Computed values

gaseous Ga(tBu) (name: (tert-butyl)gallium) was studied in B2GP-PLYP-D3(BJ)//ωB97X-D3(BJ) (remark: not checked against measurements), where its adiabatic IE equals 6.78 eV.

gaseous NiOI (name: iodooxonickel) was studied in B2GP-PLYP-D3(BJ)//ωB97X-D3(BJ) (remark: not checked against measurements; an electronic state is unsure; lacks the spin-orbit correction), where its first adiabatic ionization energy (cation relaxes to a rearranged structure) equals 9.26 eV.

gaseous SiOI (name: iodooxosilicon) was studied in ωB97M-V//ωB97X-D3(BJ), where its adiabatic IE equals 8.71 eV.

Within ωB97M-V//ωB97X-D3(BJ), gaseous CF3C(OH)CC(O)CF3 (remark: not checked against measurements) is found to have a first adiabatic ionization energy (cation relaxes to a rearranged structure) of 9.38 eV.